compound; space group; method; result
Mg5AgAl; C2/c; DFT-r2SCAN; "nearest neighbours (Ag–Ag) 2.76 Å; nearest neighbours (Mg–Ag) 2.82 Å; nearest neighbours (Mg–Al) 2.90 Å"
SrS2 (strontium disulfide); C2/c; r2SCAN+rVV10; "gap slope with pressure -9.3 meV/GPa; calculated gap slope with log volume 0.43 eV; calculated least direct gap slope with log volume 0.57 eV; hydrostatic bulk modulus 46.1 GPa"
CsGdCr2O8; P-3m1; DFT-r2SCAN; Curie Weiss temperature -2.4 K
LaAu9Ga3; C2/m; DFT-r2SCAN; "plasma frequency 4.67 eV; rms Fermi velocity 6.94 ×10⁵ m/s; resistivity times mean free path 16.6 ×10⁻¹⁶ Ω m²; lowest plasma frequency 4.31 eV; highest plasma frequency 5.24 eV; resistivity times mean free path along best axis 13.8 ×10⁻¹⁶ Ω m²"